Computed values

| compound | symmetry | system | lab value | theory | remark | result |
|---|---|---|---|---|---|---|
| (10-10) rhombohedral Zr3N surface | R-3c | - | - | r²SCAN | - | vacuum work function 3.05 eV |
| theta-copper dialuminide | - | - | density = 4.35 g/cm³ | r²SCAN | - | D_calc 4.53 g/cm³; signed distance to the hull of all other phases (positive above) 49 meV atom⁻¹; E_coh 3.86 eV per atom; density of states at the Fermi level 0.32 per eV per atom |
| monoclinic SnCdLi2S4 | C2 | - | - | r2SCAN+rVV10 | - | D_calc 3.34 g/cm³; signed distance to the hull of all other phases (positive above) 43 meV atom⁻¹; E_coh 3.51 eV per atom |
| (1 1 0) half-Heusler RhHfAs surface | F-43m | - | - | r²SCAN | on (110), next to As, Hf and Rh | r2SCAN N2(g) dissociative chemisorption barrier 1.50 eV; r²SCAN barrier height ΔE‡ for dissociating adsorbed N2 2.31 eV; r2SCAN transition-state energy for N2 dissociation 1.500 eV; dissociative chemisorption energy of N2 with fragments on neighbouring sites at the r²SCAN level -0.03 eV |
| trigonal Pu8CuRb7Cl48 | P3 | - | - | r2SCAN+U | - | cell volume per atom 33.3 Å³ per atom |
| Ge2TeSe | R3m | (10-17) surface | - | r²SCAN | - | specific surface energy 0.24 J/m² |
| Mg6Al2O9 | P-31m | - | - | r²SCAN | - | formation energy from the elements -3.01 eV per atom |
| double perovskite IrMgLa2O6 | - | - | - | HSE06 | - | calculated bandgap 1.56 eV |
| (1 1 2) tetragonal Ni3Hf surface | I4/mmm | no spin | - | r²SCAN | - | vacuum work function 4.19 eV |
| rhombohedral In2MgN2 | R-3m | - | - | HSE06 | - | calculated bandgap 1.05 eV |
| KAsF6 | R-3m | - | - | r²SCAN | - | bulk modulus K 22 GPa |
| tetragonal NbSc4Sr2Ba3O13 | P4/mmm | - | - | GGA-PBEsol | - | calculated bandgap 0.00 eV |
| rhombohedral Ag2Pt2Sr5Sb4Cl2 | R-3m | - | - | r2SCAN+rVV10 | - | formation energy from the elements -1.32 eV per atom |
| CdBe4Te5 | P-4m2 | - | - | r2SCAN+rVV10 | - | shear modulus G 31 GPa; Young's modulus (Y) 78 GPa |
| ZnGa5HfN7 | Cm | - | - | r²SCAN | - | magnetic moment 0.00 μB per atom |
| (1 1 0) Heusler SnPd2Sc surface | - | - | - | RPBE | - | adsorption energy of atomic carbon at the GGA-RPBE level 2.57 eV; DFT-RPBE CH3 adsorption energy 0.85 eV; RPBE ΔΔE_ads (C − CH3) 1.72 eV |